Compound, Symmetry, Method, Result
monoclinic PuBa2O5, #15, r²SCAN+U, mean Bader basin volume V_Bader of Ba 24.9 Å³; mean Bader basin volume V_Bader of Pu 14.3 Å³; mean Bader basin volume V_Bader of O 15.9 Å³
cubic ScAgCs2I6, #225, r²SCAN+rVV10, mean Bader basin volume V_Bader of Cs 41.3 Å³; mean Bader basin volume V_Bader of Ag 20.0 Å³; mean Bader basin volume V_Bader of Sc 11.4 Å³; mean Bader basin volume V_Bader of I 48.2 Å³
orthorhombic AlAg3Mg2, #65, r²SCAN, mean Bader basin volume V_Bader of Mg 6.1 Å³; mean Bader basin volume V_Bader of Ag 26.5 Å³; mean Bader basin volume V_Bader of Al 12.1 Å³
tetragonal RuCrVTa, #99, r²SCAN, mean Bader basin volume V_Bader of Ta 14.3 Å³; mean Bader basin volume V_Bader of V 10.5 Å³; mean Bader basin volume V_Bader of Cr 13.0 Å³; mean Bader basin volume V_Bader of Ru 18.1 Å³
orthorhombic AgErBaSe3, #63, r²SCAN+rVV10, mean Bader basin volume V_Bader of Ag 19.8 Å³; mean Bader basin volume V_Bader of Ba 26.6 Å³; mean Bader basin volume V_Bader of Er 15.6 Å³; mean Bader basin volume V_Bader of Se 31.8 Å³
monoclinic Pd2Ni2TiZr2As4, #6, r²SCAN, mean Bader basin volume V_Bader of Zr 13.6 Å³; mean Bader basin volume V_Bader of Ti 10.8 Å³; mean Bader basin volume V_Bader of Ni 13.1 Å³; mean Bader basin volume V_Bader of Pd 18.1 Å³; mean Bader basin volume V_Bader of As 20.7 Å³
VW6Mo, P4/mmm, r²SCAN, mean Bader basin volume V_Bader of V 10.1 Å³; mean Bader basin volume V_Bader of W 16.6 Å³; mean Bader basin volume V_Bader of Mo 14.5 Å³
C7H5ClN4O, P21/c, r²SCAN+rVV10, mean Bader basin volume V_Bader of C 10.6 Å³; mean Bader basin volume V_Bader of H 6.5 Å³; mean Bader basin volume V_Bader of O 15.8 Å³; mean Bader basin volume V_Bader of N 11.3 Å³; mean Bader basin volume V_Bader of Cl 27.2 Å³
ZnAlF6, R-3, r²SCAN, mean Bader basin volume V_Bader of Zn 7.5 Å³; mean Bader basin volume V_Bader of Al 3.0 Å³; mean Bader basin volume V_Bader of F 12.9 Å³
cubic Zn13Li, #226, r²SCAN, mean Bader basin volume V_Bader of Li 5.0 Å³; mean Bader basin volume V_Bader of Zn 16.3 Å³
triclinic HSeF, #1, r²SCAN+rVV10, mean Bader basin volume V_Bader of H 0.9 Å³; mean Bader basin volume V_Bader of Se 27.5 Å³; mean Bader basin volume V_Bader of F 17.1 Å³
monoclinic AuCu5Pd12, #12, r²SCAN, mean Bader basin volume V_Bader of Pd 15.2 Å³; mean Bader basin volume V_Bader of Cu 11.3 Å³; mean Bader basin volume V_Bader of Au 16.9 Å³
orthorhombic In3RuMgLa, #51, r²SCAN, mean Bader basin volume V_Bader of La 24.5 Å³; mean Bader basin volume V_Bader of Mg 6.7 Å³; mean Bader basin volume V_Bader of Ru 25.5 Å³; mean Bader basin volume V_Bader of In 26.8 Å³
Mg4Ag2Au3, C2/m, r²SCAN, mean Bader basin volume V_Bader of Mg 5.9 Å³; mean Bader basin volume V_Bader of Ag 23.5 Å³; mean Bader basin volume V_Bader of Au 29.2 Å³
monoclinic Y6Si2Te3S, #12, r²SCAN+rVV10, mean Bader basin volume V_Bader of Y 16.4 Å³; mean Bader basin volume V_Bader of Si 34.6 Å³; mean Bader basin volume V_Bader of Te 39.7 Å³; mean Bader basin volume V_Bader of S 29.6 Å³
Ba4Mg3Ga, P4/mmm, r²SCAN, mean Bader basin volume V_Bader of Ba 34.7 Å³; mean Bader basin volume V_Bader of Mg 45.2 Å³; mean Bader basin volume V_Bader of Ga 42.1 Å³
orthorhombic GaRh2La2, #71, r²SCAN, mean Bader basin volume V_Bader of La 22.1 Å³; mean Bader basin volume V_Bader of Rh 23.3 Å³; mean Bader basin volume V_Bader of Ga 19.5 Å³
Ba2La2NiTe2O12, R-3, r²SCAN+U, mean Bader basin volume V_Bader of Ba 22.3 Å³; mean Bader basin volume V_Bader of La 17.4 Å³; mean Bader basin volume V_Bader of Ni 9.0 Å³; mean Bader basin volume V_Bader of Te 8.5 Å³; mean Bader basin volume V_Bader of O 12.9 Å³
rhombohedral NaClF2, #166, r²SCAN, mean Bader basin volume V_Bader of Na 8.7 Å³; mean Bader basin volume V_Bader of Cl 26.4 Å³; mean Bader basin volume V_Bader of F 15.9 Å³
orthorhombic ZnCo2Sc6, #71, r²SCAN, mean Bader basin volume V_Bader of Sc 14.7 Å³; mean Bader basin volume V_Bader of Co 26.4 Å³; mean Bader basin volume V_Bader of Zn 33.0 Å³
orthorhombic Sn2Pd5La, #71, r²SCAN, mean Bader basin volume V_Bader of La 20.0 Å³; mean Bader basin volume V_Bader of Pd 19.5 Å³; mean Bader basin volume V_Bader of Sn 20.2 Å³
orthorhombic In4NiCa, #63, r²SCAN, mean Bader basin volume V_Bader of Ca 15.0 Å³; mean Bader basin volume V_Bader of Ni 17.2 Å³; mean Bader basin volume V_Bader of In 25.5 Å³
hexagonal Ir3RhFe3, #176, r²SCAN, mean Bader basin volume V_Bader of Fe 10.0 Å³; mean Bader basin volume V_Bader of Rh 15.6 Å³; mean Bader basin volume V_Bader of Ir 16.1 Å³
orthorhombic InZrMgSc, #47, r²SCAN, mean Bader basin volume V_Bader of Sc 14.3 Å³; mean Bader basin volume V_Bader of Mg 9.3 Å³; mean Bader basin volume V_Bader of Zr 28.0 Å³; mean Bader basin volume V_Bader of In 37.1 Å³
orthorhombic Zn5CuHf6, #71, r²SCAN, mean Bader basin volume V_Bader of Hf 16.4 Å³; mean Bader basin volume V_Bader of Cu 17.9 Å³; mean Bader basin volume V_Bader of Zn 18.7 Å³
PrFe4B4, P42/n, r²SCAN, mean Bader basin volume V_Bader of Pr 17.9 Å³; mean Bader basin volume V_Bader of Fe 10.5 Å³; mean Bader basin volume V_Bader of B 9.7 Å³
monoclinic Sb2Se3, #11, r²SCAN+rVV10, mean Bader basin volume V_Bader of Sb 23.3 Å³; mean Bader basin volume V_Bader of Se 31.4 Å³
cubic ordered Zr0.5Ti0.5W2, #216, r²SCAN, mean Bader basin volume V_Bader of Zr 14.1 Å³; mean Bader basin volume V_Bader of Ti 11.3 Å³; mean Bader basin volume V_Bader of W 20.4 Å³
monoclinic CuAgAs2O6, #15, r²SCAN, mean Bader basin volume V_Bader of Ag 18.1 Å³; mean Bader basin volume V_Bader of Cu 14.5 Å³; mean Bader basin volume V_Bader of As 8.5 Å³; mean Bader basin volume V_Bader of O 14.9 Å³
orthorhombic VAl4O7, #63, r²SCAN+U, mean Bader basin volume V_Bader of Al 3.5 Å³; mean Bader basin volume V_Bader of V 12.0 Å³; mean Bader basin volume V_Bader of O 15.9 Å³
SrZnAl, P-6m2, r²SCAN, mean Bader basin volume V_Bader of Sr 20.3 Å³; mean Bader basin volume V_Bader of Zn 29.5 Å³; mean Bader basin volume V_Bader of Al 27.4 Å³
VCrP4, Cm, r²SCAN, mean Bader basin volume V_Bader of V 8.6 Å³; mean Bader basin volume V_Bader of Cr 8.9 Å³; mean Bader basin volume V_Bader of P 15.3 Å³